Calculated properties

1. otherwise clean Si(001)-2×1 with a top layer of Ge, reaction AsH* → As* + H* (decomposition of an adsorbed fragment; the group's H moves to a surface Ge atom that is two bonds from its site) bridging the two atoms of one dimer (Ge and Ge), 2.36 nm² cell: rev-vdW-DF2//r2SCAN+rVV10 (remark: not checked against measurements; the path was followed in a higher electronic state) energy of reaction 0.46 eV
2. dissociation of adsorbed CH3C(CH2)(CH3)NH2 into adsorbed CH3C(CH)(CH3)NH2 and H on Co(0001): optB88-vdW//rev-vdW-DF2 (remark: not checked against measurements) ΔEr (each adsorbed species calculated separately) -0.20 eV
3. Al(C2H5)2* → Al(C2H5)* + C2H5* on Al-terminated NiAl(100): r2SCAN+rVV10//rev-vdW-DF2 (remark: this method puts whole depositions too far uphill) ΔEr (each adsorbed species calculated separately) -0.79 eV
4. α-cristobalite SiO2(101) with 4.9 single Si-OH groups per nm², reaction O-Hf(NEt2)3* + H → O-Hf(NEt2)2* + HNEt2 (ligand's removal by a hydrogen atom; following O-H* + Hf(NEt2)4 → O-Hf(NEt2)3* + HNEt2; the grafted Hf is bonded to one O and one OH of the surface), 1.63 nm² cell: r2SCAN+rVV10 (remark: not checked against measurements) reaction energy ΔE, separated reactants → separated products 0.04 eV, ΔE_rxn from the separated reactants to the adsorbed products, prior to desorption -0.62 eV, E_des of the gaseous product 0.66 eV
5. the reaction CH3C(O)CHC(CH2)O* + O* → CH2C(O)CHC(CH2)O* + OH* on Ir(100): optB88-vdW//rev-vdW-DF2 (remark: not checked against measurements) ΔEr (each adsorbed species calculated separately) -0.47 eV
6. otherwise clean (110)-oriented GaAs surface, reaction Cl* + H* → HCl(g) (recombinative desorption) at two top atoms that face each other across a trough (Ga-Cl and As-H), 1.35 nm² cell: r2SCAN+rVV10 (remark: not checked against measurements) reaction energy with products at infinite separation 1.09 eV
7. ZrSiO4 (amorphous), reaction Zr-O + NH3 → Zr-NH2 + H-O of one molecule with one Zr-O bond, mean over 3 typical bonds: r2SCAN+rVV10 (remark: this method missed its lab check on reaction energies; a learned potential made the glass; the search is unsure in glasses with a metal; at some sites the attacked bond doesn't fully break; at some sites it includes a lasting rearrangement of the glass) ΔEr with respect to the isolated gas molecule and the empty glass host (exothermic if < 0) 0.89 eV
8. slab of Si(110) whose top-layer atoms are each capped with one H, etch step (*Si)(*SiH)SiI2 → the surface without it + SiI2(g) (SiI2 leaving; once the site has reacted with 1 HI), 1.25 nm² cell: RPBE//r2SCAN+rVV10 (remark: r2SCAN+rVV10 missed its lab check on desorption) reaction energy ΔE with the products at infinite separation -0.49 eV, desorption energy of the gas-phase product -0.20 eV
9. fluorinated β-Ga2O3(010), with 11.6 F per nm², ligand transfer F* + SiCl2(CH3)2 → Cl* + SiFCl(CH3)2, which hands Cl to a top Ga atom (originally bonded to 3 F and 2 O), 1.37 nm² cell: ωB97M-V//r2SCAN+rVV10 (remark: not checked against measurements; the ligand ends on another atom; the surface is metastable, as it has a lower form) overall reaction energy, separated reactants to separated products -0.83 eV, desorption energy (E_des) of the gas-phase product 0.39 eV
10. ring opening of adsorbed cyclo[CCHCHCHCCHCHCH] to CHCHCCHCHCHCCH* on Rh(100): rev-vdW-DF2 (remark: not checked against measurements) ΔEr (each adsorbed species calculated separately) -1.27 eV
11. ligand loss from adsorbed Al(N(CH3)2)3Cl to adsorbed Al(N(CH3)2)2Cl plus adsorbed N(CH3)2 on D0₂₃ ZrAl3(110) with Al termination: optB88-vdW//rev-vdW-DF2 (remark: this method puts whole depositions too far uphill) ΔEr (each adsorbed species calculated separately) -1.11 eV
12. surface reaction Hf(NH2)Br2(ads) → Hf(HBr)(NH)Br(ads) on HfN(100) with Hf/N termination: RPBE//rev-vdW-DF2 (remark: this method puts whole depositions too far uphill) ΔEr (each adsorbed species calculated separately) 1.98 eV